DFT results

HSE06 gives F8 Pd1 Ti1 (C2) a theoretical least direct gap of 3.65 eV and a theoretical band gap with spin-orbit coupling of 3.52 eV.

HSE06 gives Ba1 Cd1 Cu6 In6 O14 (R-3) a theoretical least direct gap of 1.94 eV and a density of 6.25 g/cm³.

HSE06 predicts that Ac6 I6 O5 (Pmm2) has a theoretical least direct gap of 1.56 eV and a theoretical band gap with spin-orbit coupling of 1.02 eV.

HSE06 predicts that chalcopyrite AgGaSe2 has a theoretical least direct gap of 1.40 eV. When AgGaSe2 (I-42d) is measured, the band gap is 1.8 eV (chalcopyrite, 298 K).

HSE06 gives I1 Se3 V3 (P3m1) a theoretical least direct gap of 1.84 eV.

HSE06 gives Ga4Sb3As (P-43m) a theoretical least direct gap of 0.71 eV. Measurements on GaAs0.25Sb0.75 (alloy, F-43m) find a band gap of 0.68 eV (polycrystal, 300 K, optical).

HSE06 gives Cu1 K1 Se1 (P6_3/mmc) a theoretical least direct gap of 1.42 eV and a theoretical band gap with spin-orbit coupling of 1.38 eV.

HSE06 gives Cs6Zn2O5 (Cm) a theoretical least direct gap of 3.34 eV and a theoretical band gap with spin-orbit coupling of 3.14 eV.

HSE06 gives Bi2 Ca5 I6 Mg2 Te1 (P3m1) a theoretical least direct gap of 2.20 eV, a theoretical band gap with spin-orbit coupling of 1.29 eV, a density of 4.07 g/cm³ and an energy above competing phases of 10 meV/atom.

HSE06 predicts that Br2 P3 Zn1 (I-42d) has a theoretical least direct gap of 3.67 eV.

HSE06 predicts that Ge2 O10 Zr3 (I4_1/a) has a theoretical least direct gap of 5.65 eV.

HSE06 predicts that monoclinic ZnWO4 has a theoretical least direct gap of 4.44 eV.

HSE06 predicts that Po1 Ra1 (Fm-3m) has a theoretical least direct gap of 2.21 eV and a theoretical band gap with spin-orbit coupling of 1.40 eV.

r2SCAN gives Cu1 Sb1 Se1 (Cm) a theoretical least direct gap of 0.19 eV.

HSE06 gives Na2 O9 Ti4 (P2_1/m) a theoretical least direct gap of 4.90 eV.

r2SCAN predicts that Hf2 N4 Zr1 (Cmcm) has a theoretical least direct gap of 0.49 eV.